Simulation summary

Al(CH₃)₃ adsorbed on the Br-precovered (7.7 nm⁻²), Al/Sc-terminated Al₃Sc(111) surface, 1.16 nm² cell; r2SCAN+rVV10//rev-vdW-DF2 (remark: the same calculation in rev-vdW-DF2 missed its lab check on clean surfaces; it binds differently on the clean surface); change in adsorption energy relative to the clean surface (positive = weaker binding) 0.66 eV
Al(CH3CH(CH2)CH3)3 adsorbed on Al-terminated RuAl(100) precovered with 14.9 Al per nm², 1.61 nm² cell; RPBE//rev-vdW-DF2 (remark: the same calculation in rev-vdW-DF2 missed its lab check on clean surfaces; an adsorbed state may be short-lived; the layer is metastable; the clean surface was searched harder than the layer; it binds differently on the clean surface); change in adsorption energy relative to the clean surface (positive = weaker binding) 0.23 eV
SiCl₄ adsorbed on a Ni/Si-terminated NiSi(111) slab already carrying 0.6 iPr-dad per nm², 1.54 nm² cell, iPr-dad: 1,4-diisopropyl-1,4-diazabutadiene; r2SCAN+rVV10//rev-vdW-DF2 (remark: the same calculation in rev-vdW-DF2 missed its lab check on clean surfaces; the clean surface's cell may differ in width); change in adsorption energy relative to the clean surface (positive = weaker binding) -0.08 eV
MoCp2Cl2 adsorbed on Mo(110) precovered with 6.8 Cl per nm², 1.75 nm² cell; optB88-vdW//rev-vdW-DF2 (remark: the same calculation in rev-vdW-DF2 missed its lab check on clean surfaces; an adsorbed state may be short-lived; it may split as it lands; it binds differently on the clean surface); change in adsorption energy relative to the clean surface (positive = weaker binding) 1.45 eV
Al(CH3)2 adsorbed on Al-terminated γ-TiAl(110) precovered with 8.8 Cl per nm², 1.37 nm² cell; r2SCAN+rVV10//rev-vdW-DF2 (remark: the same calculation in rev-vdW-DF2 missed its lab check on clean surfaces; the surface itself rearranges; the layer rearranges into a lower form than its reference; an adsorbed state may be short-lived; the search may have missed a lower arrangement of the layer; may include a further rebuilding of the surface; the layer is metastable; the slab's lower magnetic state isn't used; it binds differently on the clean surface); change in adsorption energy relative to the clean surface (positive = weaker binding) 0.16 eV
MoBr₄(ads) on Si-terminated t-MoSi₂(112) (Cl precoverage = 8.1 nm⁻²), 1.24 nm² cell; rev-vdW-DF2 (remark: this method missed its lab check on clean surfaces; the surface itself rearranges; it may split as it lands; the layer has a lower arrangement that the search missed; may include a further rebuilding of the surface; it binds differently on the clean surface); change in adsorption energy relative to the clean surface (positive = weaker binding) 2.53 eV
CH3 adsorbed on Rh(211) precovered with 1.7 acac per nm², 1.78 nm² cell, acac: acetylacetonate; optB88-vdW//rev-vdW-DF2 (remark: the same calculation in rev-vdW-DF2 missed its lab check on clean surfaces; the clean surface's cell may differ in width); change in adsorption energy relative to the clean surface (positive = weaker binding) -0.01 eV
AlH3(N(CH3)3) adsorbed on Al/Ni-terminated NiAl(110) precovered with 3.7 (Cp) per nm², 1.64 nm² cell; RPBE//rev-vdW-DF2 (remark: the same calculation in rev-vdW-DF2 missed its lab check on clean surfaces; the layer rearranges into a higher form than its reference, and a lower one may exist; the clean surface's cell may differ in width); change in adsorption energy relative to the clean surface (positive = weaker binding) 1.18 eV
adsorbed CH₂OH on Ru(0001) bearing 0.6 preadsorbed 4-isopropyltoluene (p-cymene) molecules per nm², 1.59 nm² cell, cymene: p-cymene; RPBE//rev-vdW-DF2 (remark: the same calculation in rev-vdW-DF2 missed its lab check on clean surfaces; the clean surface's cell may differ in width); change in adsorption energy relative to the clean surface (positive = weaker binding) 0.08 eV
MoO₂Br₂(ads) on Mo₃Si(110) (Si-term., 3.7 N(CH₃)₂/nm² preadsorbed), 1.35 nm² cell; RPBE//rev-vdW-DF2 (remark: the same calculation in rev-vdW-DF2 missed its lab check on clean surfaces; the layer rearranges into a higher form than its reference, and a lower one may exist; it may split as it lands; the search may have missed a lower arrangement of the layer); change in adsorption energy relative to the clean surface (positive = weaker binding) 1.92 eV
SiH₃SiH₂SiH₂ adsorbed on Si-terminated NbSi₂(101̄2) precovered with 5.2 I per nm², 1.53 nm² cell; rev-vdW-DF2 (remark: this method missed its lab check on clean surfaces; the layer rearranges into a higher form than its reference, and a lower one may exist; an adsorbed state may be short-lived); change in adsorption energy relative to the clean surface (positive = weaker binding) 0.93 eV
Ir(EtCp)(cod) adsorbed on Ir(211) precovered with 7.7 NH per nm², 1.82 nm² cell, cod: 1,5-cyclooctadiene; r2SCAN+rVV10//rev-vdW-DF2 (remark: the same calculation in rev-vdW-DF2 missed its lab check on clean surfaces; an adsorbed state may be short-lived; an adsorbate's ring lies on the surface, and has nearly left its metal; it binds differently on the clean surface); change in adsorption energy relative to the clean surface (positive = weaker binding) 3.80 eV
AlH(CH₃) on Al/Rh-terminated RhAl(110) with 7.9 preadsorbed CH₃ per nm², 1.01 nm² cell; RPBE//rev-vdW-DF2 (remark: the same calculation in rev-vdW-DF2 missed its lab check on clean surfaces; the surface itself rearranges; the layer rearranges into a higher form than its reference, and a lower one may exist; a bond is so stretched that an adsorbate may be little more than its pieces); change in adsorption energy relative to the clean surface (positive = weaker binding) 1.84 eV
Co(CO)₃(NO) on Al/Co-terminated CoAl(110) with 4.4 preadsorbed CH₃ per nm², 0.91 nm² cell; optB88-vdW//rev-vdW-DF2 (remark: the same calculation in rev-vdW-DF2 missed its lab check on clean surfaces; the layer rearranges into a higher form than its reference, and a lower one may exist; an adsorbed state may be short-lived); change in adsorption energy relative to the clean surface (positive = weaker binding) 0.23 eV
SiH3SiHSiH3 adsorbed on Ru/Si-terminated CsCl-type RuSi(110) precovered with 6.2 CO per nm², 0.97 nm² cell; RPBE//rev-vdW-DF2 (remark: the same calculation in rev-vdW-DF2 missed its lab check on clean surfaces; an adsorbed state may be short-lived; a bond is so stretched that an adsorbate may be little more than its pieces); change in adsorption energy relative to the clean surface (positive = weaker binding) 2.35 eV
CH₃ on dmap-precovered (2.2 nm⁻²) Al-terminated θ-CuAl₂(001), 1.83 nm² cell, dmap: 1-dimethylamino-2-propoxide; RPBE//rev-vdW-DF2 (remark: the same calculation in rev-vdW-DF2 missed its lab check on clean surfaces; the surface itself rearranges; the clean surface's cell may differ in width); change in adsorption energy relative to the clean surface (positive = weaker binding) 0.43 eV